Zr2PbO2 (I4/mmm) by DFT-r2SCAN => formation energy per atom -2.3 eV atom⁻¹